Calculated properties

gas-phase reaction Ta(NH$_{2}$)$_{3}$I$_{2}$ + NH$_{3}$ → Ta(NH$_{2}$)$_{4}$I + HI by ωB97X-D3(BJ) => distance between the Ta and I atoms of the reacting bond in the first reactant 2.71 Å, Ta-I Mayer BO (reacting bond, reactant 1) 0.94, Hirshfeld charge of Ta in the first reactant 0.64 e, d(H–N) of the reacting bond in the second reactant 1.01 Å, Mayer bond order (MBO) of the reactive H–N bond in the second reactant 1.00